DFT results

Within HSE06 ΔSCF on r²SCAN geometries, Ge on Si's site next to Hf on Si's site in beta-Si3N4 (space group P63/m) (charge -2, atom: Ge with 3 N at 1.93 to 2.06 Å, part of the defect) (remark: such values missed their lab check) is found to have a core-level Ge 2p binding-energy shift (relative to Ge on Si's site at charge 0) of -2.46 eV. the reaction Ru(chd)(CO)3* → Ru(chd)(CO)2* + CO* on Al-terminated RuAl(100) precovered with 1.9 CH3CH(CH2)CH3 per nm² (1.61 nm² cell, chd: 1,3-cyclohexadiene) was studied in harmonic transition-state theory on RPBE//rev-vdW-DF2 (remark: any barrier to entering the layer is left out; DFT didn't follow the whole path; may be too fast, as any rise to the separated fragments isn't counted), where its log10 of the reaction probability per collision from the gas (300 °C, if the layer doesn't block it) equals -18.0. Within r²SCAN on PBEsol geometries, randomly placed S atoms on Rh sites in Rh (space group Fm-3m) (5.8 per 100 lattice sites) (remark: many defects may have changed form on relaxing) is found to have a rough share of the projected density of states at the Fermi level (on Rh) of 99 % and a rough share of the projected density of states at the Fermi level (on S) of 1 %. initially clean Cu2O(111) with 0.8 adsorbed HCl molecules per nm² (surface unit cell of 1.24 nm²) was studied in r²SCAN+rVV10 (remark: a rebuilt layer, which a real surface needn't reach; its electronic state is in doubt), where its mean Bader charge before the modification (lifted surface Cu bonded to 1 Cl of the added atoms) equals 0.65 e, its mean Bader charge after the modification (lifted surface Cu bonded to 1 Cl of the added atoms) equals 0.60 e, its mean length of the intact back bonds to Cu, O before the modification (lifted surface Cu bonded to 1 Cl of the added atoms) equals 2.088 Å and its mean length of the intact back bonds to Cu, O after the modification (lifted surface Cu bonded to 1 Cl of the added atoms) equals 2.134 Å. Within DFT-HSE06, Hf-site In near the a-HfO2/a-InGaZnO4 interface (distance to interface 1 = 5.7 Å, in a-HfO2, O coordination number 7) (remark: one site in one model; a metastable level; involves a charge at which the stack's own anions bond to each other; not converged with the cell's size; this method missed its lab check; includes rebonding) is found to have a mass-weighted displacement ΔQ between the charge states (+1/0) of 17.3 amu^½ Å. MoO2(OH)–OMoO2OH + H2O (aqueous Mo–O cleavage, MoO3 cluster model) (no further explicit solvent waters, etchant at 1 M, hydrolysis pathway) was studied in PBE0-D3(BJ)/SMD//B3LYP-D4 (remark: this method missed its lab check; includes the metal's uptake of water; the metal may hold too few waters; forms with a further bridge, which can be much lower, were left out), where its Gibbs energy of the reactant complex relative to the separated reactants (25 °C) equals 0.2 kJ/mol, its Gibbs energy of the transition state relative to the separated reactants (Mo-O breaks, 25 °C) equals 35.1 kJ/mol and its Gibbs energy of the product complex relative to the separated reactants (25 °C) equals 22.6 kJ/mol. Within PBEsol ΔSCF on r²SCAN+rVV10 geometries, an O atom (bonded to C and Si, and to Zr of the surface; accepting an H bond from O; one of 3 alike) of intact adsorbed Si(nPr)(OMe)3 on monoclinic ZrO2(-111) hydroxylated to 4.5 bridged OH groups/nm² (adsorbed at an areal density of 0.75/nm²) (remark: its lab check passed, but had no case like this; a bond of the surface opens) is found to have a core-level O 1s binding energy (from the vacuum level of the adsorbate-free surface, calibrated to one measured line) of 537.48 eV and a core-level O 1s binding-energy shift (relative to the substrate's own line) of 2.65 eV. Within rev-vdW-DF2, a single chlorine adatom on the clean tantalum-terminated (0001) surface of θ-TaN is found to have a distance to the nearest Ta atom (at the easiest hop's saddle) of 2.48 Å, a height above the clean surface's outermost atom (at the easiest hop's saddle) of 1.99 Å, a Bader charge (at the easiest hop's saddle) of -0.65 e and a magnitude of its Hirshfeld spin moment (at the easiest hop's saddle) of 0.00 μB. Mg on B's site in BN (space group F-43m) (net spin 2 μB at charge +1 and 1 μB at charge 0) was studied in DD-r²SCAN (remark: such values missed their lab check), where its vertical emission energy if radiative (electron capture at charge +1) equals 5.93 eV and its vertical photoionization energy (hole release from charge +1) equals 0.75 eV. The arsenic-iron pair (As_N–Fe_Ga) in gallium mononitride (charge 0, spin 5/2, about C3v symmetry, nucleus: Ga with 4 N at 1.94 to 1.97 Å, 4.71 Å from the atom with the most spin) was studied in r²SCAN on HSE06 geometries, where its quadrupole coupling eQVzz/h of ⁶⁹Ga equals 5.49 MHz and its net spin on the atom (in its Voronoi cell) equals 0.005 electrons. a free-standing (001) film of 8 cation layers cut from polar orthorhombic (Pca21) HfO2 (polar axis c, 1×2 cell, with 1 × (O²⁻ added on the positive face and O²⁻ taken off on the negative face) per 52 Å² cell) was studied in r²SCAN+rVV10 (remark: not checked against measurements), where its change from the bulk in the spacing between cation layers 5 and 6 (counted from the polarization's positive face) equals -0.1 %. Within DD-r²SCAN, the hafnium-vacancy pair (Hf_La–V_La) in hexagonal lanthanum(III) oxide (most favourable atomic arrangement for each defect charge) (remark: not checked against measurements) is found to have a transition level above valence band (-2/-3) of 5.53 eV, a pressure coefficient of the transition level's height above the valence band (-2/-3) of 0 meV/GPa and a pressure coefficient of the transition level's depth below the conduction band (-2/-3) of 3 meV/GPa. the gas-phase abstraction Ru(C2H5)Cp(CO)2 + F → Ru(CH3CH)Cp(CO)2 + HF was studied in collision theory for hard spheres 5 Å across (remark: not checked against measurements; no saddle was found, and the real rate may be far lower), where its log10 of an upper bound on the rate constant in cm³ molecule⁻¹ s⁻¹ (100 °C, high-pressure limit) equals -9.3, its log10 of an upper bound on the rate constant in cm³ molecule⁻¹ s⁻¹ (200 °C, high-pressure limit) equals -9.2, its log10 of an upper bound on the rate constant in cm³ molecule⁻¹ s⁻¹ (300 °C, high-pressure limit) equals -9.2 and its log10 of an upper bound on the rate constant in cm³ molecule⁻¹ s⁻¹ (400 °C, high-pressure limit) equals -9.2. Within RPBE//rev-vdW-DF2, the reaction Ru(dmbd)(CO)3* + O* → Ru(dmbd)(CO)2* + CO2* on Ru(10-15) (dmbd: 2,3-dimethylbutadiene) (remark: the barrier may be far too high, as the path may not begin at the reactant's lowest pose; only an estimate, as no saddle converged) is found to have an activation barrier from the separately adsorbed reactants of 1.35 eV. Bi interstitial in a-La2O3 (defect charge -1, E_F at mid-gap, mean over cells (lowest-energy site in each)) was studied in DFT-r2SCAN (remark: not checked against measurements; a learned potential made the glass; the glass settled further in some cells), where its solution energy (against bulk Bi) equals 0.80 eV and its solution energy (against a free Bi atom) equals -1.48 eV. Na on C's site in 3C-SiC (space group F-43m) (charge +2, 1 unpaired electron, Na relaxed off the site, no free-carrier scattering, 1e20 defects/cm³) was studied in PBEsol (partly with r²SCAN force constants) + T-matrix and Boltzmann transport (remark: the same calculation in r2SCAN missed its lab check on dopants that give free carriers; the defect's scattering is probably a little low; leaves out scattering by the defect's spin or reorientation; from a small supercell, whose images affect the defect strongly; rough, as an atom is too loosely held to be harmonic), where its lattice thermal conductivity at 300 K (with only the defect's force-constant change) equals 142 W/(m K).